{"compound": "Mo6PtAl", "space_group": "Pm-3", "system": "C_{i}^{×}, 32-atom cell, from the pure elements", "method": "PET-OMAD-S (machine-learned potential)", "formation enthalpy [eV]": 2.55}